HSE06 on r²SCAN geometries run on amorphous In-Ga-Zn oxide (In:Ga:Zn = 1:3:2), Zn atom (bonded to 4 O at 1.88 to 2.27 Å), defect-free, quenched sample 2 (remark: such values missed their lab check; a learned potential made the glass) finished: ⁶⁷Zn C_Q = 49.8 MHz
LAK on r²SCAN geometries run on amorphous Ga2O3, O atom (bonded to 4 Ga; 3.21 Å from the defect) at interstitial H (charge -1; as a hydroxyl; nearest metals Ga at 2.0 Å, Ga at 2.5 Å, Ga at 2.5 Å, Ga at 3.1 Å and Ga at 3.7 Å) (remark: such values missed their lab check; a learned potential made the glass; metals trap two of the electrons, and in HSE06 such forms are almost never as stable as charge +1) finished: NQCC C_Q for ¹⁷O = -3.22 MHz
HSE06 on r²SCAN geometries run on a-InGaZnO4 (cooling rate 270 K/ps), Zn atom (neighbours O at 1.85, 1.85 and 2.13 Å; nearest metal In at 3.23 Å; 1.99 Å from the defect) at an O vacancy (charge +2; the missing O was bonded to 2 In and 1 Zn; nearest metals Zn at 2.0 Å, In at 2.0 Å, In at 2.6 Å, Ga at 3.1 Å and Ga at 3.2 Å) (remark: such values missed their lab check; a learned potential made the glass; the sign means little, as η is near 1) finished: ⁶⁷Zn C_Q = -52.3 MHz, quadrupolar asymmetry = 0.86
PBEsol on HSE06 geometries run on zircon-type hafnium(IV) silicate, missing Si atom, charge -2, spin 1, about C2 symmetry, nucleus: Hf with 8 O at 1.93 to 2.37 Å, 4.42 Å from the atom with the most spin, mean of 2 alike (remark: this charge is never the stable one; the isotropic part lacks core polarization) finished: ¹⁷⁷Hf Fermi contact hyperfine interaction = 6.81 MHz, ¹⁷⁷Hf dipolar HFC A_dip (A∥ = A_iso + 2A_dip) = 0.99 MHz